Simulation summary

| Formula | Symmetry | Case | Theory | Result |
|---|---|---|---|---|
| tetragonal Hg5S2Te3 | I-4m2, no. 119 | - | PET-OMat-S (machine-learned potential) | modulus of rigidity (Hill average) 12.30 GPa; VRH-averaged elastic modulus E 33.32 GPa; second-order elastic constant C11 61.79 GPa; second-order elastic constant C12 19.58 GPa; second-order elastic constant C13 33.41 GPa; second-order elastic constant C33 46.38 GPa |
| monoclinic Rb2ScSbSe4 | P2/m, no. 10 | - | PBEsol | modulus of rigidity (Hill average) 23.72 GPa; VRH-averaged elastic modulus E 59.42 GPa; VRH Poisson's ratio 0.253; vL (polycrystal) 3.876 km s⁻¹; polycrystalline transverse sound velocity 2.230 km s⁻¹ |
| tetragonal NiCo3 | P4/nmm, no. 129 | - | PET-OMat-S (machine-learned potential) | modulus of rigidity (Hill average) 97.77 GPa; VRH-averaged elastic modulus E 246.6 GPa; second-order elastic constant C11 338.0 GPa; second-order elastic constant C12 48.62 GPa; second-order elastic constant C13 132.4 GPa; second-order elastic constant C33 245.5 GPa |
| hexagonal ReMoP2 | P6_3/mmc, no. 194 | - | PET-OMat-S (machine-learned potential) | modulus of rigidity (Hill average) 116.7 GPa; VRH-averaged elastic modulus E 299.3 GPa; second-order elastic constant C11 304.7 GPa; second-order elastic constant C12 165.9 GPa; second-order elastic constant C13 174.0 GPa; second-order elastic constant C33 472.2 GPa |
| Cs5AgO2Te | P4/mmm | - | PBEsol | modulus of rigidity (Hill average) 7.74 GPa; VRH-averaged elastic modulus E 20.58 GPa; second-order elastic constant C11 34.42 GPa; second-order elastic constant C12 9.00 GPa; second-order elastic constant C13 13.63 GPa |
| Y3Co7Ru2 | R-3m | - | MACE-MPA-0 (machine-learned potential) | modulus of rigidity (Hill average) 42.00 GPa; VRH-averaged elastic modulus E 114.2 GPa; second-order elastic constant C11 197.7 GPa; second-order elastic constant C12 108.7 GPa; second-order elastic constant C13 97.06 GPa; second-order elastic constant C33 219.8 GPa |
| tetragonal Fe5Pt4Ni | P4/mmm, no. 123 | - | PET-OMat-S (machine-learned potential) | modulus of rigidity (Hill average) 119.4 GPa; VRH-averaged elastic modulus E 300.9 GPa; second-order elastic constant C11 419.5 GPa; second-order elastic constant C12 66.69 GPa; second-order elastic constant C13 153.9 GPa; second-order elastic constant C33 298.2 GPa |
| BaScSiF | P4/nmm | - | vdW-DF3-opt2 | modulus of rigidity (Hill average) 24.06 GPa; VRH-averaged elastic modulus E 61.19 GPa; second-order elastic constant C11 91.81 GPa; second-order elastic constant C12 24.16 GPa; second-order elastic constant C13 33.30 GPa |
| Na2CdGeS4 | I-42m | - | PET-MAD-S 1.6 (machine-learned potential) | modulus of rigidity (Hill average) 9.27 GPa; VRH-averaged elastic modulus E 25.83 GPa; second-order elastic constant C11 48.79 GPa; second-order elastic constant C12 41.77 GPa; second-order elastic constant C13 29.27 GPa; second-order elastic constant C33 62.81 GPa |
| trigonal RuIr4Ni5 | P3m1, no. 156 | - | PET-OMat-S (machine-learned potential) | modulus of rigidity (Hill average) 102.2 GPa; VRH-averaged elastic modulus E 270.1 GPa; second-order elastic constant C11 436.1 GPa; second-order elastic constant C12 181.7 GPa; second-order elastic constant C13 161.1 GPa; second-order elastic constant C33 390.2 GPa |
| tetragonal Fe4Pt5Ni | P4/mmm, no. 123 | - | EAM (force field) | modulus of rigidity (Hill average) 56.85 GPa; VRH-averaged elastic modulus E 156.6 GPa; second-order elastic constant C11 315.5 GPa; second-order elastic constant C12 145.3 GPa; second-order elastic constant C13 194.5 GPa; second-order elastic constant C33 228.4 GPa |
| cubic Rb2CuRhF6 | Fm-3m, no. 225 | - | PBEsol | modulus of rigidity (Hill average) 23.95 GPa; VRH-averaged elastic modulus E 65.00 GPa; second-order elastic constant C11 103.6 GPa; second-order elastic constant C12 61.88 GPa; second-order elastic constant C44 26.26 GPa |
| vacancy-ordered double perovskite Rb2SeBr6 | - | - | PBEsol | modulus of rigidity (Hill average) 7.24 GPa; VRH-averaged elastic modulus E 18.47 GPa; second-order elastic constant C11 20.64 GPa; second-order elastic constant C12 10.30 GPa; second-order elastic constant C44 9.07 GPa |
| tetragonal Zr4MoC4 | I4/m, no. 87 | - | PET-OMat-S (machine-learned potential) | modulus of rigidity (Hill average) 136.3 GPa; VRH-averaged elastic modulus E 331.3 GPa; second-order elastic constant C11 385.0 GPa; second-order elastic constant C12 105.0 GPa; second-order elastic constant C13 94.91 GPa; second-order elastic constant C33 387.5 GPa |
| Ca2SiSe4 | Cmmm | - | SevenNet-l3i5 (machine-learned potential) | modulus of rigidity (Hill average) 23.05 GPa; VRH-averaged elastic modulus E 58.45 GPa; VRH Poisson's ratio 0.268; vL (polycrystal) 4.460 km s⁻¹; polycrystalline transverse sound velocity 2.511 km s⁻¹; elastic-constant Debye temperature TD 275.5 K |
| Li2SiSO6 | R3 | - | PET-OMat-S (machine-learned potential) | modulus of rigidity (Hill average) 62.96 GPa; VRH-averaged elastic modulus E 158.3 GPa; second-order elastic constant C11 379.1 GPa; second-order elastic constant C12 108.3 GPa; second-order elastic constant C13 7.01 GPa; second-order elastic constant C33 136.5 GPa |
| Pb5CdSn2Se8 | Cm | - | PET-OMat-S (machine-learned potential) | modulus of rigidity (Hill average) 18.74 GPa; VRH-averaged elastic modulus E 49.36 GPa; VRH Poisson's ratio 0.317; vL (polycrystal) 3.096 km s⁻¹; polycrystalline transverse sound velocity 1.603 km s⁻¹; elastic-constant Debye temperature TD 174.5 K |
| tetragonal Mg2Hg2ZnTe5 | I-4m2, no. 119 | - | MACE-MPA-0 (machine-learned potential) | modulus of rigidity (Hill average) 14.17 GPa; VRH-averaged elastic modulus E 37.60 GPa; second-order elastic constant C11 59.96 GPa; second-order elastic constant C12 18.20 GPa; second-order elastic constant C13 30.40 GPa; second-order elastic constant C33 48.31 GPa |
| BaSrAgP | F-43m | - | PBEsol | modulus of rigidity (Hill average) 24.74 GPa; VRH-averaged elastic modulus E 61.94 GPa; second-order elastic constant C11 83.33 GPa; second-order elastic constant C12 20.69 GPa; second-order elastic constant C44 21.12 GPa; 50th-percentile optical transition energy 0.977 eV |
| rhombohedral LuCr2AlO6 | R3, no. 146 | with the lattice vectors of ScCr2AlO6 | PBEsol | modulus of rigidity (Hill average) 98.66 GPa; VRH-averaged elastic modulus E 261.3 GPa; second-order elastic constant C11 390.8 GPa; second-order elastic constant C12 214.6 GPa; second-order elastic constant C13 181.1 GPa; second-order elastic constant C33 315.7 GPa |
| rhombohedral Cd2AlIn3Se8 | R-3m, no. 166 | - | MACE-MPA-0+D3(BJ) (machine-learned potential) | modulus of rigidity (Hill average) 15.88 GPa; VRH-averaged elastic modulus E 43.61 GPa; second-order elastic constant C11 88.43 GPa; second-order elastic constant C12 48.24 GPa; second-order elastic constant C13 38.21 GPa; second-order elastic constant C33 90.45 GPa |
| tetragonal Sc2MoO6 | I-42m, no. 121 | - | r²SCAN | modulus of rigidity (Hill average) 57.22 GPa; VRH-averaged elastic modulus E 153.2 GPa; second-order elastic constant C11 199.3 GPa; second-order elastic constant C12 152.0 GPa; second-order elastic constant C13 115.2 GPa |
| monoclinic Sr2BiTaO6 | C2/m, no. 12 | - | MACE-MPA-0+D3(BJ) (machine-learned potential) | modulus of rigidity (Hill average) 46.39 GPa; VRH-averaged elastic modulus E 124.2 GPa; VRH Poisson's ratio 0.339; vL (polycrystal) 5.095 km s⁻¹; polycrystalline transverse sound velocity 2.515 km s⁻¹; elastic-constant Debye temperature TD 341.1 K |
| tetragonal PbHg4S5 | I4/mmm, no. 139 | - | PET-OMat-S (machine-learned potential) | modulus of rigidity (Hill average) 21.56 GPa; VRH-averaged elastic modulus E 57.65 GPa; second-order elastic constant C11 82.15 GPa; second-order elastic constant C12 40.01 GPa; second-order elastic constant C13 47.53 GPa; second-order elastic constant C33 100.6 GPa |
| delafossite ScAgO2 | - | - | SevenNet-l3i5 (machine-learned potential) | modulus of rigidity (Hill average) 32.70 GPa; VRH-averaged elastic modulus E 90.17 GPa; second-order elastic constant C11 184.9 GPa; second-order elastic constant C12 70.13 GPa; second-order elastic constant C13 81.56 GPa; second-order elastic constant C33 310.8 GPa |
| tetragonal TaCu2Al5 | I4/mmm, no. 139 | at a pressure of 6 GPa | PET-OMAD-S (machine-learned potential) | modulus of rigidity (Hill average) 63.43 GPa; VRH-averaged elastic modulus E 166.5 GPa; second-order elastic constant C11 234.1 GPa; second-order elastic constant C12 87.33 GPa; second-order elastic constant C13 130.1 GPa; second-order elastic constant C33 169.4 GPa |
| monoclinic NaSbTe2 | C2/c, no. 15 | - | LDA | modulus of rigidity (Hill average) 13.52 GPa; VRH-averaged elastic modulus E 35.05 GPa; VRH Poisson's ratio 0.296; vL (polycrystal) 2.878 km s⁻¹; polycrystalline transverse sound velocity 1.548 km s⁻¹; elastic-constant Debye temperature TD 166.6 K |
| rhombohedral BeHg3STe3 | R3m, no. 160 | - | SevenNet-0 (machine-learned potential) | modulus of rigidity (Hill average) 10.12 GPa; VRH-averaged elastic modulus E 28.04 GPa; second-order elastic constant C11 54.81 GPa; second-order elastic constant C12 32.50 GPa; second-order elastic constant C13 31.97 GPa; second-order elastic constant C33 69.19 GPa |
| monoclinic C18H14N2O2Se2 | P2_1/c, no. 14 | - | rVV10 | modulus of rigidity (Hill average) 5.89 GPa; VRH-averaged elastic modulus E 15.84 GPa; VRH Poisson's ratio 0.345 |
| cubic LiRa2ReO6 | Fm-3m, no. 225 | - | PET-MAD-S 1.6 (machine-learned potential) | modulus of rigidity (Hill average) 60.22 GPa; VRH-averaged elastic modulus E 131.7 GPa; second-order elastic constant C11 114.7 GPa; second-order elastic constant C12 23.54 GPa; second-order elastic constant C44 72.55 GPa; VRH Poisson's ratio 0.093 |
| orthorhombic Al4PAsSb2 | Amm2, no. 38 | at a pressure of 1 GPa | MACE-MPA-0 (machine-learned potential) | modulus of rigidity (Hill average) 30.71 GPa; VRH-averaged elastic modulus E 80.51 GPa; VRH Poisson's ratio 0.311; vL (polycrystal) 5.445 km s⁻¹; polycrystalline transverse sound velocity 2.852 km s⁻¹; elastic-constant Debye temperature TD 324.2 K |
| trigonal Ga4Al2As3Sb3 | P3m1, no. 156 | - | SG4 | modulus of rigidity (Hill average) 31.92 GPa; VRH-averaged elastic modulus E 81.38 GPa; second-order elastic constant C11 106.5 GPa; second-order elastic constant C12 40.40 GPa; second-order elastic constant C13 32.14 GPa; second-order elastic constant C33 119.5 GPa |